Within r2SCAN+rVV10, 4-atom Pd cluster on the clean buckled-dimer Si(100)-p(2×2) surface (remark: this method missed its lab check; reactions weren't searched for, so a lower one may exist) is found to have an energy of a surface-bond-breaking form relative to the ground-state intact form of -0.28 eV.